Computed values

- InGaZnO4 in the amorphous state, O atom (bonded to 2 In, 1 Ga and 1 Zn at 1.89 to 2.25 Å), quenched, defect-free, sample ID 4: r2SCAN meta-GGA (remark: such values missed their lab check; a learned potential made the glass) C_Q (e²qQ/h) of ¹⁷O 2.59 MHz, η_Q 0.85